Calculated properties

r2SCAN+U run on Bi17W3O34 [P1] finished: B0 = 51 GPa
r2SCAN+rVV10 run on AlAsO4 (aluminum arsenate) [P3121, trigonal] finished: volumetric mass density = 3.45 g/cm^3, formation energy with respect to competing phases = 35 meV atom⁻¹, atomization energy per atom = 5.24 eV atom⁻¹; vs experiment: density = 3.36 g/cm³ (trigonal, 293 K, X-ray density)
r2SCAN run on AuPd3Mg2 [Cmmm, orthorhombic] finished: net magnetic moment μ = 0.00 μB per atom
AMSET without the carriers' screening of phonons (r2SCAN's bands fitted to HSE06's, with spin-orbit coupling) run on KH [Fm-3m] finished: fraction of electron scattering due to polar phonons in the pure crystal at 900 K = 96 %, ratio of the maximum n-type power factor along the best axis to the worst-axis power factor at the same carrier concentration (AMSET, 900 K) = 1.0, peak n-type thermoelectric power factor S²σ at 900 K along the most favorable axis, from AMSET = 7.3 μW/(cm K²), electrical conductivity at an electron concentration of 10¹⁹ cm⁻³ and 900 K (AMSET) = 10 S/cm, AMSET carrier mobility at an n-type doping level of 10¹⁹ cm⁻³ and T = 900 K = 6 cm² V⁻¹ s⁻¹
Boltzmann equation in r2SCAN+U run on Li4Mn3O8 [C2/m], temperature: 300 finished: mean phonon Γ/ω at 300 K (r2SCAN+U BTE) = 3.68 %, relative contribution of phonon coherences to the lattice thermal conductivity at 300 K (BTE, r2SCAN+U) = 11.68 %
r2SCAN run on VBiPbO5(310) slab [C2/m, monoclinic] finished: surface energy γ = 0.43 J/m^2
r2SCAN+rVV10 run on BaSrCaP2 [Cmc21] finished: formation energy = -1.28 eV atom⁻¹
r2SCAN with independent particles and HSE06's gap, where absorption reaches 1 per μm run on W2InRbO8 [P-3m1, trigonal] (remark: by direct transitions alone, 0.15 eV above the indirect gap) finished: threshold energy hν for an absorption coefficient of 1 per micron = 6.49 eV
r2SCAN run on ScHf3 [Cmcm] finished: B0 = 95 GPa
HSE06+D3 run on ZrSe2 (zirconium diselenide) [P-3m1, trigonal] finished: formation energy = -1.54 eV atom⁻¹
G0W0@r2SCAN run on CsAsOF4 [P21/c, monoclinic] finished: offset of the lowest direct bandgap above the fundamental bandgap in one-shot GW before excitonic corrections = 0.02 eV
r2SCAN, harmonic run on V2TiC2 [R-3m, rhombohedral], element: V finished: r2SCAN-calculated lowest optical vibrational frequency at Γ (minus sign for imaginary modes) = 158 cm-1, highest Γ-point phonon frequency without LO-TO splitting (r2SCAN) = 673 cm-1, minimum r2SCAN phonon frequency at cell-doubling zone-boundary points (negative if imaginary) = 78 cm-1, largest-magnitude imaginary frequency in the r2SCAN phonon spectrum (shown as negative, 0 if none) = 0 cm-1, highest phonon frequency calculated with r2SCAN = 727 cm-1, mean vibrational frequency from the r²SCAN functional = 428 cm-1
HSE06 run on CuBe2GaSe4 [I-4] finished: V/N = 19.4 A^3/atom
r2SCAN+rVV10 run on K3VO4 (potassium orthovanadate) [I-42m, tetragonal] finished: net magnetic moment μ = 0.00 μB per atom
r2SCAN run on MgSrGe [Pnma, orthorhombic] finished: formation energy = -0.63 eV atom⁻¹
r2SCAN run on SnAg3Pd6 [C2/m, monoclinic], temperature: 300 (remark: without scattering by electrons; metallic, and in good metals electrons carry most of the heat; the lattice part leaves out scattering by electrons, so may be too high) finished: r2SCAN-BTE phonon thermal conductivity at 300 K, maximised over all directions = 4.41 W/mK, isotope-pure κph at T = 300 K, averaged over directions (BTE, r2SCAN) = 3.88 W/mK, lattice thermal conductivity κa at 300 K from r2SCAN BTE calculations = 4.38 W/mK, b-axis κl at T = 300 K obtained by solving the BTE with the r²SCAN functional = 3.55 W/mK, phonon thermal conductivity along the c axis at 300 K from r2SCAN Boltzmann transport calculations = 3.63 W/mK